ScSbSe2Te, freestanding sheet, +2% in-plane biaxial strain
functional: WC
remark: doubtful
E_vac − E_VBM: 6.07 eV

Li2InPb [Fm-3m, cubic]
functional: PBE+SOC
remark: doubtful
mean Fermi speed: 10.39 10⁵ m/s

ZnAl6SnN8 [Pm, monoclinic], -4.5% axial strain in the [010] direction
functional: DFT-PBE
electron band mass: 0.27 m₀

Mg3ZnO4 [P4/mmm, tetragonal], P = 5 GPa
functional: PBE0+D3(BJ)-ATM
computed minimum direct band gap: 6.332 eV

Si3GeSn2 [Cm, monoclinic]
functional: DFT (LDA)
E_f: 0.10 eV atom⁻¹

Fe4Co3Ni [Pmm2, orthorhombic]
functional: DFT-PBEsol
E_f: 0.07 eV atom⁻¹

Li3PO4 (lithium phosphate) [Pmn2_1, orthorhombic], cell parameters taken from Li3VO4
functional: DFT-r2SCAN
harmonic average of the effective mass of holes over crystal directions: 3.554 m₀

W2MoReS8 [P-6m2, hexagonal], (0001) biaxial strain, ε = -2%
functional: PBE+D3(BJ)
εzz (z normal to the (0001) plane): 1.194 %

TiVSi4 [Amm2, orthorhombic]
functional: DFT-PBE
remark: doubtful: it includes the strain energy of another functional's geometry
E_f: -0.43 eV atom⁻¹

Zn2SSe [Ima2, orthorhombic]
functional: PET-MAD-S 1.6 (machine-learned potential)
cell volume per atom: 21.1 Å3/atom

CdZn3Te4 [P-4m2]
functional: DFT-PBEsol
cell volume per atom: 29.4 Å3/atom

Li2TlPb [Fm-3m, cubic]
functional: PET-OMat-S (machine-learned potential)
bulk modulus K: 31 GPa